AsBiLa₂O₂TiZn (I2₁2₁2₁) / HSEsol (remark: doubtful: it includes the strain energy of another functional's geometry) / energy of mixing from La2TiZnAs2O2 and La2TiZnBi2O2 in the P-4m2 structure: 17.75 meV/atom
cadmium gallium tin arsenide CdGa₂SnAs₄ (I4̄2m) / r2SCANh / computed widest gap near the Fermi level: 0.733 eV / computed gap between filled and empty levels: 0.733 eV
HfN₂OZr (I4mm), neutral interstitial H, 25-atom cell, chemical potentials of the pure elements / GAM / defect formation energy: 1.49 eV
Sc2AgGa2 (P4/mbm), (100) surface, 13.4 Å film / HSE06 hybrid DFT (remark: doubtful: it includes the strain energy of another functional's geometry) / surface energy: 1.58 J/m2